First-principles data

| Compound | System | Functional | Remark | Result |
|---|---|---|---|---|
| PF₃ adsorbed on Mo(110) already carrying 3.4 I adatoms per square nanometre | 1.75 nm² cell | rev-vdW-DF2 | this method missed its lab check on clean surfaces | adsorption energy ΔE_ads (exothermic negative) -1.62 eV |
| pyrrole adsorbed on α-cristobalite SiO2(101) with 4.9 single silanols per nm² | coverage 0.61 per nm², intact | rev-vdW-DF2//r²SCAN+rVV10 | the same calculation in r2SCAN+rVV10 missed its lab check | adsorbate binding energy Eb (more negative = stronger binding) -0.69 eV |
| Hf(OMe)4 adsorbed on hydroxylated α-Al2O3(0001), with 15.3 bridging OH per nm² | coverage 0.73 per nm², intact | rev-vdW-DF2//r²SCAN+rVV10 | not checked against measurements; counts from the monomer, though the vapour can be largely dimers | adsorbate binding energy Eb (more negative = stronger binding) -1.57 eV |
| cyclo[CH(CH₂CH₃)CH₂CH₂CH₂CH₂]* on Co(0001) | - | r²SCAN+rVV10//rev-vdW-DF2 | the same calculation in rev-vdW-DF2 missed its lab check | adsorption energy ΔE_ads (exothermic negative) -0.84 eV; formation energy referenced to gas-phase CH₄ and H₂ 4.43 eV |
| Hf(NMe2)4 adsorbed on Ru(0001), with a quarter layer of O in hcp hollows (2×2) | coverage 0.99 per nm², intact | rev-vdW-DF2 | not checked against measurements | adsorbate binding energy Eb (more negative = stronger binding) -2.67 eV |
| O₃(ads) on bare monoclinic-phase HfO₂(001) | coverage 0.95 per nm², intact | ωB97M-V//r²SCAN+rVV10 | the surface is metastable, as it has a lower form; at best metastable, as a reacted form is lower in r2SCAN+rVV10; a bond of the surface opens | adsorbate binding energy Eb (more negative = stronger binding) -1.94 eV |
| SiH₃N(C(CH₃)(NCH(CH₃)₂))(CH(CH₃)₂) adsorbed on a CoSi₂(111) slab terminated by Si atoms | - | rev-vdW-DF2 | this method missed its lab check | adsorption energy ΔE_ads (exothermic negative) -0.98 eV; formation energy with CH₄(g), NH₃(g), SiH₄(g) and H₂(g) as reference species 5.49 eV |
| O₂(ads) on TiN(100) with N/Ti termination | - | r²SCAN+rVV10//rev-vdW-DF2 | the same calculation in rev-vdW-DF2 missed its lab check | adsorption energy ΔE_ads (exothermic negative) -3.20 eV; formation energy referenced to gas-phase H₂O and H₂ 1.77 eV |
| Al(CH₃)BrCl adsorbate on Al₃Ta(110), Al-terminated | - | RPBE//rev-vdW-DF2 | the same calculation in rev-vdW-DF2 missed its lab check | adsorption energy ΔE_ads (exothermic negative) -1.17 eV; formation energy referenced to solid Al and gas-phase HBr, CH₄, HCl and H₂ -2.59 eV |
| Co(CO)3(NO) adsorbed on Si(100)-(2×1), with one OH and one H on each dimer, and every OH on the same side of the row | coverage 0.85 per nm², intact | rev-vdW-DF2//r²SCAN+rVV10 | not checked against measurements; at best metastable, as a reacted form is lower in r2SCAN+rVV10 | adsorbate binding energy Eb (more negative = stronger binding) -0.36 eV |
| pyridine adsorbed on bare cubic TaN(100), distorted | coverage 0.65 per nm², intact | rev-vdW-DF2 | the same calculation in r2SCAN+rVV10 missed its lab check; the thin slab distorts; the surface is metastable, as it has a lower form | adsorbate binding energy Eb (more negative = stronger binding) -2.25 eV |
| adsorbed Al(C₂H₅)₃ on NiAl(110) (mixed Al/Ni termination, CH₂CHCH₂ precoverage 2.1 nm⁻²) | 0.94 nm² cell | rev-vdW-DF2 | this method missed its lab check on clean surfaces | adsorption energy ΔE_ads (exothermic negative) -1.08 eV; ΔE_ads relative to the clean surface (positive = weaker adsorption) 0.11 eV |
| GeH₄ on a-Si₃N₄ with 4.3 NH₂ and 4.3 NH per nm² | coverage 0.86 per nm², intact | HSE06-D3//r²SCAN+rVV10 | not checked against measurements; one small patch, and a learned potential made the glass; the surface is metastable, as it has a lower form | adsorbate binding energy Eb (more negative = stronger binding) -0.45 eV |
| NF₃ on 2×1-reconstructed Si₀.₅Ge₀.₅(100) with both atoms of each dimer capped by one H | coverage 0.82 per nm², intact | ωB97M-V//r²SCAN+rVV10 | not checked against measurements; one random arrangement of the alloy; at best metastable, as a reacted form is lower in r2SCAN+rVV10 | adsorbate binding energy Eb (more negative = stronger binding) -0.19 eV |
| CH₃CH₂CH₂CH₃ adsorbed on Al-terminated γ-TiAl(110) | - | RPBE//rev-vdW-DF2 | the same calculation in rev-vdW-DF2 missed its lab check | adsorption energy ΔE_ads (exothermic negative) 0.14 eV; formation energy referenced to gas-phase CH₄ and H₂ 2.52 eV |
| NHNH/Cu(111) adsorption system | - | r²SCAN+rVV10//rev-vdW-DF2 | the same calculation in rev-vdW-DF2 missed its lab check | adsorption energy ΔE_ads (exothermic negative) -1.34 eV; formation energy referenced to gas-phase NH₃ and H₂ 2.24 eV |
| SiHMe3 adsorbed on W(110), with half a layer of O in threefold hollows (2×1) | coverage 0.88 per nm², intact | r²SCAN+rVV10 | not checked against measurements | adsorbate binding energy Eb (more negative = stronger binding) -0.91 eV |
| GaEt3 adsorbed on a free monolayer of MoS2 | coverage 0.72 per nm², intact | r²SCAN+rVV10 | not checked against measurements | adsorbate binding energy Eb (more negative = stronger binding) -0.72 eV |
| CHF₃ on Ir(111) with one fcc-hollow O per four surface Ir atoms in a (2×2) arrangement | coverage 0.98 per nm², intact | r²SCAN+rVV10 | not checked against measurements | adsorbate binding energy Eb (more negative = stronger binding) -0.35 eV |
| CO₂(ads) on RhAl(110) with Al/Rh termination | - | RPBE//rev-vdW-DF2 | the same calculation in rev-vdW-DF2 missed its lab check | adsorption energy ΔE_ads (exothermic negative) 0.32 eV; formation energy relative to H₂O(g), CH₄(g) and H₂(g) 2.34 eV |
| atomic Cl/Ta(110), clean surface | coverage 0.81 per nm² | RPBE | the same calculation in r2SCAN+rVV10 missed its lab check | adsorbate binding energy Eb (more negative = stronger binding) -4.27 eV; adsorption energy relative to ½ Cl₂ -2.98 eV |
| C2H2 adsorbed on bare anatase TiO2(101) | coverage 0.86 per nm², intact | RPBE-D3//r²SCAN+rVV10 | - | adsorbate binding energy Eb (more negative = stronger binding) -0.47 eV |
| SiCl2 adsorbed on Si-terminated hexagonal MoSi2(10-11) | - | RPBE//rev-vdW-DF2 | the same calculation in rev-vdW-DF2 missed its lab check; some starts fell apart, so it may be short-lived | adsorption energy ΔE_ads (exothermic negative) -1.62 eV; formation energy relative to HCl(g), SiH₄(g) and H₂(g) -1.70 eV |